Computed values

DFT-HSE06 gives DyMn₂O₅ in Pbam (remark: 4f levels left out) a calculated smallest direct gap of 3.12 eV.
DFT-HSE06 gives Rb₂TlMn₂F₇ in I4/mmm a calculated smallest direct gap of 4.83 eV and a calculated band gap with SOC of 4.49 eV.
DFT-HSE06 gives Na4BiInO6 in C2 a calculated smallest direct gap of 3.10 eV, a calculated band gap with SOC of 3.03 eV and a calculated direct band gap with SOC of 3.12 eV.
DFT-HSE06 gives RaAl₂Sb₂O₇ in R32 a calculated smallest direct gap of 4.79 eV, a calculated band gap with SOC of 4.50 eV and a calculated direct band gap with SOC of 4.78 eV.